First-principles data

When the reaction HfI4 → HfI4* (between the inhibitors) at a full inhibitor layer of bis(dimethylamino)dimethylsilane (bound by SiMe2(NMe2)2 → SiC6H17N2* + ½ H2; 1.9 per nm²) on clean Ru(0001) surface (1.57 nm² slab cell, gas phase at 10 Pa) is calculated with transition-state theory on optB88-vdW//r2SCAN+rVV10 (remark: not checked against measurements; from a constrained structure, not a true saddle; the inhibitors move aside, over an unknown barrier; the top may be a constrained point on the way into the layer; with estimated vibrations), the log10 of the net rate per site in s⁻¹, ignoring competing reactions (150 °C) is -6.6, the log10 of the net rate per site in s⁻¹, ignoring competing reactions (250 °C) is -5.6 and the log10 of the net rate per site in s⁻¹, ignoring competing reactions (350 °C) is -4.9.